formula	space group	case	method	remark	result
diamond cubic Si	-	S at a substitutional site adjacent to H in an interstitial position, net magnetization 0 μB (q = +1), 1 μB (q = 0)	HISS	depends on the cell's size; such values missed their lab check	relaxation energy (charge +1, from the geometry of charge 0) 0.03 eV; Huang Rhys factor (charge +1, from the geometry of charge 0) 1.0; effective phonon energy (charge +1, along the +1/0 configuration coordinate) 30 meV; relaxation energy (charge 0, from the geometry of charge +1) 0.03 eV; Huang Rhys factor (charge 0, from the geometry of charge +1) 0.90; effective phonon energy (charge 0, along the +1/0 configuration coordinate) 28 meV
4H-SiC	P6$_3$mc	Pt in an interstitial position, net magnetization 0 μB (q = +2), 1 μB (q = +1)	DFT-HSE06	such values missed their lab check	relaxation energy (charge +2, from the geometry of charge +1) 0.68 eV; Huang Rhys factor (charge +2, from the geometry of charge +1) 24; effective phonon energy (charge +2, along the +2/+1 configuration coordinate) 26 meV; relaxation energy (charge +1, from the geometry of charge +2) 0.48 eV; Huang Rhys factor (charge +1, from the geometry of charge +2) 18; effective phonon energy (charge +1, along the +2/+1 configuration coordinate) 22 meV
monoclinic HfO2	P21/c	interstitial Ta, net spin 0 μB at charge +5 and 1 μB at charge +4	DFT-HSE06	the same atoms are lower as another defect; an unsure charge correction; such values missed their lab check	relaxation energy (charge +5, from the geometry of charge +4) 0.93 eV; Huang Rhys factor (charge +5, from the geometry of charge +4) 22; effective phonon energy (charge +5, along the +5/+4 configuration coordinate) 35 meV; relaxation energy (charge +4, from the geometry of charge +5) 0.95 eV; Huang Rhys factor (charge +4, from the geometry of charge +5) 22; effective phonon energy (charge +4, along the +5/+4 configuration coordinate) 35 meV
β-Si$_3$N$_4$	-	Ti in an interstitial position, net magnetization 3 μB (q = +1), 2 μB (q = 0)	DFT-HSE06	one charge is never the lowest (negative U); such values missed their lab check	relaxation energy (charge +1, from the geometry of charge 0) 0.64 eV; Huang Rhys factor (charge +1, from the geometry of charge 0) 9.3; effective phonon energy (charge +1, along the +1/0 configuration coordinate) 56 meV; relaxation energy (charge 0, from the geometry of charge +1) 0.52 eV; Huang Rhys factor (charge 0, from the geometry of charge +1) 7.9; effective phonon energy (charge 0, along the +1/0 configuration coordinate) 49 meV
alpha-quartz SiO2	P3221	interstitial C, net spin 1 μB at charge -1 and 0 μB at charge -2	HISS	such values missed their lab check	relaxation energy (charge -1, from the geometry of charge -2) 1.40 eV; Huang Rhys factor (charge -1, from the geometry of charge -2) 25; effective phonon energy (charge -1, along the -1/-2 configuration coordinate) 49 meV; relaxation energy (charge -2, from the geometry of charge -1) 1.43 eV; Huang Rhys factor (charge -2, from the geometry of charge -1) 23; effective phonon energy (charge -2, along the -1/-2 configuration coordinate) 53 meV
baddeleyite (ZrO$_2$)	-	Rh on the Zr site, net magnetization 1 μB (q = -2), 0 μB (q = -3)	DFT-HSE06	one charge is never the lowest (negative U); such values missed their lab check	relaxation energy (charge -2, from the geometry of charge -3) 0.91 eV; Huang Rhys factor (charge -2, from the geometry of charge -3) 24; effective phonon energy (charge -2, along the -2/-3 configuration coordinate) 31 meV; relaxation energy (charge -3, from the geometry of charge -2) 0.88 eV; Huang Rhys factor (charge -3, from the geometry of charge -2) 23; effective phonon energy (charge -3, along the -2/-3 configuration coordinate) 31 meV
zinc-blende SiGe	F$\bar{4}$3m	Mn in an interstitial position, atomically ordered alloy, net magnetization 5 μB/cell (q = +2), 4 μB/cell (q = +1)	HISS	such values missed their lab check	relaxation energy (charge +2, from the geometry of charge +1) 0.11 eV; Huang Rhys factor (charge +2, from the geometry of charge +1) 5.1; effective phonon energy (charge +2, along the +2/+1 configuration coordinate) 22 meV; relaxation energy (charge +1, from the geometry of charge +2) 0.10 eV; Huang Rhys factor (charge +1, from the geometry of charge +2) 4.3; effective phonon energy (charge +1, along the +2/+1 configuration coordinate) 22 meV
InGaZnO4	P2/m	N on O's site, with its cations ordered, on the O site with 2 Ga + 2 Zn neighbours at a mean 2.03 Å, net spin 2 μB at charge +1 and 1 μB at charge 0, in a metastable form at charge +1	HISS	one charge is never the lowest (negative U); such values missed their lab check	relaxation energy (charge +1, from the geometry of charge 0) 0.95 eV; Huang Rhys factor (charge +1, from the geometry of charge 0) 31; effective phonon energy (charge +1, along the +1/0 configuration coordinate) 25 meV; relaxation energy (charge 0, from the geometry of charge +1) 1.33 eV; Huang Rhys factor (charge 0, from the geometry of charge +1) 36; effective phonon energy (charge 0, along the +1/0 configuration coordinate) 33 meV
Hf1 O4 Zr1	Pc	O vacancy, at an O site coordinated by 2 Hf and 1 Zr (mean distance 2.11 Å), magnetic moment 0 μB in charge state +2 and 1 μB in charge state +1	DFT-HSE06	such values missed their lab check	relaxation energy (charge +2, from the geometry of charge +1) 1.18 eV; Huang Rhys factor (charge +2, from the geometry of charge +1) 39; effective phonon energy (charge +2, along the +2/+1 configuration coordinate) 25 meV; relaxation energy (charge +1, from the geometry of charge +2) 1.16 eV; Huang Rhys factor (charge +1, from the geometry of charge +2) 37; effective phonon energy (charge +1, along the +2/+1 configuration coordinate) 26 meV
corundum (Al$_2$O$_3$)	-	Ru on the Al site, net magnetization 2 μB (q = +1), 1 μB (q = 0)	DFT-r2SCAN	such values missed their lab check	relaxation energy (charge +1, from the geometry of charge 0) 0.95 eV; Huang Rhys factor (charge +1, from the geometry of charge 0) 11; effective phonon energy (charge +1, along the +1/0 configuration coordinate) 77 meV; relaxation energy (charge 0, from the geometry of charge +1) 0.98 eV; Huang Rhys factor (charge 0, from the geometry of charge +1) 11; effective phonon energy (charge 0, along the +1/0 configuration coordinate) 79 meV
monoclinic Ga$_2$O$_3$	-	Li on the Ga site, Ga site with 6 O ligands, mean bond length 2.00 Å, net spin moment 1 μB when the charge is -1 and 0 μB when it is -2, metastable geometry at charge -1	DFT-r2SCAN	such values missed their lab check	relaxation energy (charge -1, from the geometry of charge -2) 0.49 eV; Huang Rhys factor (charge -1, from the geometry of charge -2) 9.6; effective phonon energy (charge -1, along the -1/-2 configuration coordinate) 32 meV; relaxation energy (charge -2, from the geometry of charge -1) 0.59 eV; Huang Rhys factor (charge -2, from the geometry of charge -1) 12; effective phonon energy (charge -2, along the -1/-2 configuration coordinate) 38 meV
wurtzite GaN	P63mc	Sb on Ga's site, net spin 1 μB at charge +1 and 0 μB at charge 0	DFT-HSE06	such values missed their lab check	relaxation energy (charge +1, from the geometry of charge 0) 1.40 eV; relaxation energy (charge 0, from the geometry of charge +1) 0.68 eV